According to ωB97M-V/SMD//B3LYP-D4 with no outer waters, aqueous-phase [Ni(C₆H₆O₇)(H₂O)₃] (octahedral, triplet, ligand bound by 1 alcohol OH and 2 carboxyl O, protonated at carboxyl O and coordinated alcohol O; ligand, in any protonation state: citrate) has a Ni–ligand Wiberg bond order (carboxyl O donor) of 0.20, a Wiberg bond order from Ni to the ligand's alcohol OH of 0.15 and a Wiberg bond order between Ni and coordinated water of 0.15.
According to ωB97M-V/SMD//B3LYP-D4 with no outer waters, the monocation [Ni(C₇H₅O₂)(H₂O)₅]⁺ in water solution (octahedral, triplet, ligand bound by 1 carboxyl O; ligand, in any protonation state: benzoate) has a Ni–ligand Wiberg bond order (carboxyl O donor) of 0.21, a lowest Ni–OH2 Wiberg bond index of 0.15 and a greatest Ni–Ow Wiberg index among the water ligands of 0.18.